We ran HSEsol on tetragonal Mg3CdSn2O6 in P4mm and found that its calculated lowest direct bandgap is 2.117 eV.
We ran r2SCAN on tetragonal V8FeCoZn2 in I4/mmm (remark: doubtful) and found that its calculated band gap is 0.00 eV.